DFT results

Task: estimate the DD-r²SCAN result for a complex of a F dopant on an O site and a Fe dopant on a Ga site in monoclinic gallium oxide (most favourable atomic arrangement for each defect charge) (remark: the supercell may bias an open shell's anisotropy; not checked against measurements).
Answer: rate of change of the formation energy with equibiaxial tensile strain in (001), charge +1, Fermi level at the top of the valence band -41 meV/% and first derivative of the defect formation energy with respect to tensile strain, [100] uniaxial stress, q = +1, Fermi level pinned at the top of the valence band 5 meV/%